DFT results

orthorhombic Ti2V10CrMo3 (Pmmm) / DFT (LDA) (remark: doubtful: it includes the strain energy of another functional's geometry) / E_mix (ref. TiV5Mo2 and TiV5Cr2, both I4/mmm) 2.293 meV/atom